Computed values

## Ta₂C (ditantalum carbide) (P-3m1), Fe dissolved, element-rich limits at μi = μi(pure element) or where a vacancy formation energy reaches zero, other compounds neglected
optB86b-vdW on r2SCAN geometries results
remark: not checked against measurements
Ta-rich equilibrium activation enthalpy of interstitial diffusion, with its most stable site as the zero of energy: 4.36 eV
C-rich equilibrium activation enthalpy of interstitial diffusion, with its most stable site as the zero of energy: 5.35 eV

## RhSi (rhodium monosilicide) (Pnma), Ag dissolved, element-rich limits at μi = μi(pure element) or where a vacancy formation energy reaches zero, other compounds neglected
optB86b-vdW on r2SCAN geometries results
remark: not checked against measurements
Rh-rich equilibrium activation enthalpy of interstitial diffusion, with its most stable site as the zero of energy: 2.94 eV
Si-rich equilibrium activation enthalpy of interstitial diffusion, with its most stable site as the zero of energy: 4.08 eV

## Nb4N3 (I4/mmm), dissolved Cd, rich limits set by the pure elements or spontaneous vacancies, ignoring other compounds
RPBE on r2SCAN geometries results
remark: not checked against measurements
Nb-rich equilibrium activation enthalpy of interstitial diffusion, with its most stable site as the zero of energy: 6.59 eV
N-rich equilibrium activation enthalpy of interstitial diffusion, with its most stable site as the zero of energy: 7.96 eV

## ZrSi₂ (zirconium disilicide) (Cmcm), Co dissolved, element-rich limits at μi = μi(pure element) or where a vacancy formation energy reaches zero, other compounds neglected
PBEsol on r2SCAN geometries results
remark: not checked against measurements
Zr-rich equilibrium activation enthalpy of interstitial diffusion, with its most stable site as the zero of energy: 3.63 eV
Si-rich equilibrium activation enthalpy of interstitial diffusion, with its most stable site as the zero of energy: 3.63 eV

## TiB₂ (titanium diboride) (P6/mmm), Fe dissolved, element-rich limits at μi = μi(pure element) or where a vacancy formation energy reaches zero, other compounds neglected
optB86b-vdW on r2SCAN geometries results
remark: not checked against measurements; may not be converged with the cell's size; this route is in doubt
Ti-rich equilibrium activation enthalpy of interstitial diffusion, with its most stable site as the zero of energy: 4.46 eV
B-rich equilibrium activation enthalpy of interstitial diffusion, with its most stable site as the zero of energy: 7.16 eV

## NbC (columbium carbide) (Fm-3m), Ir dissolved, element-rich limits at μi = μi(pure element) or where a vacancy formation energy reaches zero, other compounds neglected
DFT (r2SCAN) results
remark: not checked against measurements; this route is in doubt
Nb-rich equilibrium activation enthalpy of interstitial diffusion, with its most stable site as the zero of energy: 6.86 eV
C-rich equilibrium activation enthalpy of interstitial diffusion, with its most stable site as the zero of energy: 6.92 eV

## CoSi₂ (cobalt disilicide) (Fm-3m), Pd dissolved, element-rich limits at μi = μi(pure element) or where a vacancy formation energy reaches zero, other compounds neglected
optB86b-vdW on r2SCAN geometries results
remark: not checked against measurements; this route is in doubt
Co-rich equilibrium activation enthalpy of interstitial diffusion, with its most stable site as the zero of energy: 2.66 eV
Si-rich equilibrium activation enthalpy of interstitial diffusion, with its most stable site as the zero of energy: 3.33 eV

## TiC (Fm-3m), dissolved Nb, rich limits set by the pure elements or spontaneous vacancies, ignoring other compounds
PBEsol on r2SCAN geometries results
remark: not checked against measurements
Ti-rich equilibrium activation enthalpy of interstitial diffusion, with its most stable site as the zero of energy: 11.83 eV
C-rich equilibrium activation enthalpy of interstitial diffusion, with its most stable site as the zero of energy: 12.50 eV

## TaSi2 (P6222), dissolved Os, rich limits set by the pure elements or spontaneous vacancies, ignoring other compounds
optB86b-vdW on r2SCAN geometries results
remark: not checked against measurements
Ta-rich equilibrium activation enthalpy of interstitial diffusion, with its most stable site as the zero of energy: 4.18 eV
Si-rich equilibrium activation enthalpy of interstitial diffusion, with its most stable site as the zero of energy: 5.48 eV

## Nb₂N (niobium subnitride) (P-31m), Ir dissolved, element-rich limits at μi = μi(pure element) or where a vacancy formation energy reaches zero, other compounds neglected
PBEsol on r2SCAN geometries results
remark: not checked against measurements; a lower, disordered structure isn't counted; this route is in doubt
Nb-rich equilibrium activation enthalpy of interstitial diffusion, with its most stable site as the zero of energy: 4.01 eV
N-rich equilibrium activation enthalpy of interstitial diffusion, with its most stable site as the zero of energy: 5.61 eV

## HfN (Fm-3m), dissolved Fe, rich limits set by the pure elements or spontaneous vacancies, ignoring other compounds
DFT (r2SCAN) results
remark: not checked against measurements
Hf-rich equilibrium activation enthalpy of interstitial diffusion, with its most stable site as the zero of energy: 5.31 eV
N-rich equilibrium activation enthalpy of interstitial diffusion, with its most stable site as the zero of energy: 6.20 eV